DFT results

Within r2SCAN+rVV10, the reaction Ca-O + HF → Ca-F + H-O of one molecule with one Ca-O bond in CaMgSi2O6 (amorphous) (at one 2.43 Å bond picked as typical, with the attacked Ca bonded to 7 O, and the leaving O to 1 Si and 3 Ca at angles of 105°, 110° and 117° to the bond, in the product) (remark: a learned potential made the glass; other bonds change too) is found to have a Bader charge of the attacked Ca of 1.63 e, a Bader charge of the leaving O of -1.55 e, a Bader charge of the molecule's F of -0.81 e and a Bader charge of the transferred H of 0.68 e.